Calculated properties

Compound, Symmetry, Case, Functional, Remark, Spin-up minus spin-down electron count in the atom's Voronoi cell [electrons]
diamond cubic silicon, Fd-3m, "complex formed by a native Si interstitial and substitutional B, charge 0, spin 1/2, about Cs symmetry, nucleus: Si with 4 Si at 2.32 to 2.35 Å, 6.67 Å from the atom with the most spin", r2SCAN on HSE06 geometries, this charge is never the stable one, 0.020